Calculated properties

Q: What does r²SCAN+DMFT at 600 K, paramagnetic give for V2SiO4 (Pnma, No. 62)?
A: The largest DMFT instantaneous local moment m_inst along the spin quantisation axis is 3.01 Bohr magnetons, the maximum persistent local moment μ_loc (one Cartesian component, paramagnetic DMFT) is 2.95 Bohr magnetons and the paramagnetic bandgap Eg calculated with DMFT is 3.5 eV.

Q: What does r²SCAN+rVV10 give for TiGeNbTe4 (P21/c, No. 14)?
A: The theoretical density is 6.50 g cm⁻³, the energy relative to the most stable decomposition products is 42 meV atom⁻¹ and the cohesion energy is 4.27 eV atom⁻¹.

Task: estimate the r²SCAN result for Mg3ScN3 (P31).
Answer: heat of formation -1.1 eV atom⁻¹

Task: estimate the r²SCAN result for Ba2Mg3O5 (Cmc21, No. 36).
Answer: volume per atom 15 Å³ per atom

Q: What does r²SCAN give for a Ba3Sr2La10Al6Mo4O35(101) slab (Immm, No. 71)?
A: The surface energy per unit area is 1.5 J/m2.

Task: estimate the r²SCAN+U result for FrFe2Cl7 (P2/c, No. 13).
Answer: heat of formation -1.3 eV atom⁻¹

Task: estimate the r²SCAN+rVV10 result for Ga2MoO6 (P2/c).
Answer: magnetic moment 0.0 Bohr magnetons per atom

Q: What does r²SCAN+U+rVV10 give for NiCo2SnO6 (C2/m)?
A: The theoretical density is 6.25 g cm⁻³ and the energy relative to the most stable decomposition products is 132 meV atom⁻¹.

Task: estimate the r²SCAN result for Ti7Si3 (I4, No. 79).
Answer: theoretical density 4.45 g cm⁻³, energy relative to the most stable decomposition products 37 meV atom⁻¹, cohesion energy 5.28 eV atom⁻¹ and density of states at the Fermi level 0.60 per eV per atom

Task: estimate the PBEsol result for the (0001) surface of Co8AlSi4 (R-3m).
Answer: surface energy per unit area 2.1 J/m2

Task: estimate the r²SCAN result for Al2MoO6 (P21/c).
Answer: magnetic moment 0.0 Bohr magnetons per atom

Task: estimate the r²SCAN result for HfWO5 (P-1, No. 2).
Answer: theoretical direct band gap 2.21 eV